Calculated properties

DFT-PBEsol run on HfRh₂Zn in Pmmm, constrained to the TaRh₂Zn lattice finished: electron-phonon resistivity at 300 K = 8 micro-ohm cm
DFT-r2SCAN run on Ta₂MoCN₂ in Pm finished: electron-phonon resistivity at 300 K = 19 micro-ohm cm
DFT-r2SCAN run on NbWMo4 in Cmm2 finished: electron-phonon resistivity at 300 K = 6 micro-ohm cm
DFT-PBEsol run on BaSrAl4 in Imm2 finished: electron-phonon resistivity at 300 K = 29 micro-ohm cm